When V2MnRu3 intermetallic (P4/mmm, #123) is calculated with PET-OMat-S (machine-learned potential) (remark: not the ground state), the ΔEf is -0.18 eV atom⁻¹.
When AuSi6F5 (Cmcm, #63) is calculated with DFT (LDA) (remark: doubtful: it relaxed to a cell whose proportions differ from the given one's by over 8%), the volume is 19.3 Å³/atom.
We ran v2-sregTM on IrSn2 intermetallic (Fm-3m, #225) and found that its DOS near EF (about ±0.2 eV) is 0.433 states/eV per atom and its average Fermi velocity is 7.683 10⁵ m/s.
We ran DFT (r2SCAN) on Sc3CuO (scandium copper oxide) (Cmcm, #63) (under uniaxial strain of +2% in the [100] direction) and found that its DOS near EF (about ±0.2 eV) is 0.858 states/eV per atom, its strain energy is 2.894 meV atom⁻¹ and its longitudinal stress in uniaxial tension (+) or compression (−) is 2.917 GPa.